Computed values

compound, space group, theory, superconducting temperature at other mu star without 4f moments (0.10) [K], superconducting temperature at other mu star without 4f moments (0.16) [K]
NdRe4Si2, Pnnm, PBEsol, 1.4, 0.36
HoRhGe2, Immm, r2SCAN, 0.18, 0.00
TbHg, Pm-3m, r2SCAN, 2.1, 1.0
Pr2Ni2In, P4/mbm, r2SCAN, 1.6, 0.54
HoPtSi, Pnma, r2SCAN, 1.6, 0.50
NdAg2Si2, I4/mmm, r2SCAN, 0.00, 0.00
HoZn2, Imma, r2SCAN, 0.89, 0.19
NdPtAl, Pnma, r2SCAN, 2.2, 0.91
ErNiGa4, Cmcm, r2SCAN, 1.2, 0.29
PrPdCd, P-62m, r2SCAN, 1.3, 0.40
ErSi, Cmcm, r2SCAN, 0.00, 0.00
DyCuAl, P-62m, r2SCAN, 0.99, 0.21
NdNiP, P63/mmc, r2SCAN, 0.89, 0.14
antiperovskite Nd3InN, -, r2SCAN, 0.00, 0.00
NdAu2In, Fm-3m, r2SCAN, 2.9, 2.0
Dy2Pd2In, P4/mbm, r2SCAN, 0.33, 0.00
cubic Laves phase HoAl2, -, r2SCAN, 1.3, 0.25
Dy2Al3Si2, C2/m, r2SCAN, 0.00, 0.00
TbNi2Si2, I4/mmm, r2SCAN, 0.99, 0.15
SmPdZn, P-62m, r2SCAN, 3.5, 1.8
DyRu4B4, I41/acd, PBEsol, 9.0, 4.8
SmAg2Si2, I4/mmm, r2SCAN, 0.00, 0.00
NdPt, Cmcm, r2SCAN, 0.16, 0.00
DyPd2Si2, I4/mmm, r2SCAN, 0.59, 0.00